Calculated properties

compound & case & theory & remark & result \\
\hline
the aqueous cleavage of the Si-N bond of Si(NHSiH3)(NH2)2-NH2 (a cluster model of silicon nitride) by acid hydrolysis with H3O⁺ & 3 further explicit waters, etchant at 1 mol/L, an alternative to the lowest path found, associative path & ωB97M-V/C-PCM//B3LYP-D4 & this method missed its lab check; ωB97M-V's Si-N barriers are far below those from measured etch rates & Gibbs energy barrier at 25 °C (largest rise from the reactants or any minimum reached first) 31.4 kJ/mol \\
the aqueous cleavage of the Ga-P bond of Ga(OH)2(H2O)-PH2 (a cluster model of GaP) by acid hydrolysis with H3O⁺ & 4 further explicit waters, etchant at 1 mol/L, hydrolysis & PBE0-D3(BJ)/SMD//B3LYP-D4 & this method missed its lab check; the metal has fewer neighbors than in many solids, so may react far more easily than its film; the metal may hold too few waters; ωB97M-V's barriers on metals are below measured ones & Gibbs energy barrier at 25 °C (largest rise from the reactants or any minimum reached first) 57.0 kJ/mol; log10 of the Eyring rate per bond in s⁻¹ (25 °C, 1 mol/L of etchant) 2.8 \\
Sn–O bond cleavage in Sn(CH$_{3}$)(OH)$_{2}$-OSn(OH)$_{2}$CH$_{3}$ (tin-oxo photoresist cluster model) by H$_{2}$SO$_{4}$ in aqueous solution & 3 additional explicit water molecules, 1 M preassociated etchant, incoming ligand binds to the metal first & ωB97M-V/C-PCM//B3LYP-D4 & this method missed its lab check; the metal has fewer neighbors than in many solids, so may react far more easily than its film; the metal may hold too few waters; ωB97M-V's barriers on metals are below measured ones; forms with a further bridge, which can be much lower, were left out & Gibbs energy barrier at 25 °C (largest rise from the reactants or any minimum reached first) 37.5 kJ/mol; log10 of the Eyring rate per bond in s⁻¹ (25 °C, 1 mol/L of preassociated etchant) 6.2 \\
the aqueous cleavage of the Si-O bond of Si(OH)3-OB(OH)3⁻ (a cluster model of borosilicate glass) by HF & 3 further explicit waters, etchant at 1 mol/L, an alternative to the lowest path found, associative path & PBE0-D3(BJ)/SMD//B3LYP-D4 & this method missed its lab check & Gibbs energy barrier at 25 °C (largest rise from the reactants or any minimum reached first) 65.4 kJ/mol \\
aqueous cleavage of the Si-O bond of Si(OH)2-O in the ring Si(OH)2O(SiH2O) (a cluster model of strained SiO2) by water & extra explicit H2O: 3, medium: pure water, mechanism: associative & ωB97M-V/SMD//B3LYP-D4 & this method missed its lab check & Gibbs energy barrier at 25 °C (largest rise from the reactants or any minimum reached first) 31.3 kJ/mol; log10 of the Eyring rate per bond in s⁻¹ (25 °C, in pure water) 7.3 \\
Sc–N bond cleavage in Sc(OH)$_{2}$(H$_{2}$O)-NHSc(OH)$_{2}$(H$_{2}$O) (a cluster model of ScN) by H$_{3}$PO$_{4}$ in aqueous solution & microsolvated by 3 extra waters, 1 mol/L etchant, metal binds the entering ligand first & PBE0-D3(BJ)/SMD//B3LYP-D4 & this method missed its lab check; rough, as its top isn't a saddle; the metal has fewer neighbors than in many solids, so may react far more easily than its film; the metal may hold too few waters; ωB97M-V's barriers on metals are below measured ones; forms with a further bridge, which can be much lower, were left out & Gibbs energy barrier at 25 °C (largest rise from the reactants or any minimum reached first) 52.8 kJ/mol; log10 of the Eyring rate per bond in s⁻¹ (25 °C, 1 mol/L of etchant) 3.5 \\
Y–O bond cleavage in YCl$_{2}$(H$_{2}$O)-OY(OH)$_{2}$(H$_{2}$O) (a cluster model of Y$_{2}$O$_{3}$) by H$_{2}$O$_{2}$ in aqueous solution with the reagent's O–O bond left intact & 3 addl. explicit H2O, 1 M etchant, alt. path (not lowest found), ligand association at the metal first & r²SCAN-D4/SMD//B3LYP-D4 & this method missed its lab check; rough, as a constrained structure stands in for a saddle; the metal has fewer neighbors than in many solids, so may react far more easily than its film; the metal may hold too few waters; ωB97M-V's barriers on metals are below measured ones; forms with a further bridge, which can be much lower, were left out & Gibbs energy barrier at 25 °C (largest rise from the reactants or any minimum reached first) 41.8 kJ/mol \\
rupture of the Ge–H bond in Ge(GeH$_{3}$)$_{2}$(OH)-H (a cluster representing germanium) on reaction with OH⁻ in aqueous medium & with 3 extra explicit water molecules and 1 M etchant, via an associative route other than the lowest route identified & r²SCAN-D4/SMD//B3LYP-D4 & this method missed its lab check; ωB97M-V's barriers for Ge and SiGe are far above those from measured etch rates & Gibbs energy barrier at 25 °C (largest rise from the reactants or any minimum reached first) 91.4 kJ/mol \\
aqueous-phase Si–N bond cleavage by H2O, aided by ethylenediamine, in the SiN_x model cluster SiF$_{3}$-NHSiH$_{3}$ & associative pathway, 3 additional explicit waters, etchant concentration 1 mol/L & ωB97M-V/SMD//B3LYP-D4 & this method missed its lab check; another path, with a much lower barrier, may be taken instead; ωB97M-V's Si-N barriers are far below those from measured etch rates & Gibbs energy barrier at 25 °C (largest rise from the reactants or any minimum reached first) 49.2 kJ/mol; log10 of the Eyring rate per bond in s⁻¹ (25 °C, 1 mol/L of etchant) 4.2 \\
hydrolysis of the Ge-H bond of GeH(SiH$_{3}$)$_{2}$-H (SiGe cluster model) in water & +3 explicit H2O, pure H2O, direct, no adduct & ωB97M-V/SMD//B3LYP-D4 & this method missed its lab check; ωB97M-V's barriers for Ge and SiGe are far above those from measured etch rates & Gibbs energy barrier at 25 °C (largest rise from the reactants or any minimum reached first) 188.1 kJ/mol; log10 of the Eyring rate per bond in s⁻¹ (25 °C, in pure water) -20.2 \\
Si–C bond cleavage in the SiC or SiCO cluster model Si(OH)$_{3}$-CH$_{2}$CH$_{2}$SiH$_{3}$ by OH⁻ in aqueous solution & associative pathway, 3 additional explicit waters, etchant concentration 1 mol/L & ωB97M-V/C-PCM//B3LYP-D4 & this method missed its lab check & Gibbs energy barrier at 25 °C (largest rise from the reactants or any minimum reached first) 135.7 kJ/mol; log10 of the Eyring rate per bond in s⁻¹ (25 °C, 1 mol/L of etchant) -11.0 \\
Ga(OH)$_{2}$(H$_{2}$O)–SbH$_{2}$ + H$_{3}$O⁺(aq) (Ga–Sb acid hydrolysis, GaSb cluster model) & hydrolysis reaction, 3 additional explicit waters, etchant concentration 1 mol/L & LC-ωPBE-D3(BJ)/SMD//B3LYP-D4 & this method missed its lab check; the metal has fewer neighbors than in many solids, so may react far more easily than its film; the metal may hold too few waters; ωB97M-V's barriers on metals are below measured ones & Gibbs energy barrier at 25 °C (largest rise from the reactants or any minimum reached first) 77.5 kJ/mol; log10 of the Eyring rate per bond in s⁻¹ (25 °C, 1 mol/L of etchant) -0.8 \\